DFT results

## Pd6LuNaO8 (Pm-3, No. 200), r2SCAN-relaxed structure
PBEsol + Boltzmann transport with a constant mean free path results
remark: the same calculation in r2SCAN missed its lab check; it has a gap, or nearly one, in some functional, so may be no metal
apparent carrier density from the size of the mean Hall coefficient at 295 K: 6.26 ×10²² cm⁻³
Hall mobility at 295 K per nm of mean free path: 0.133 cm²/(V s)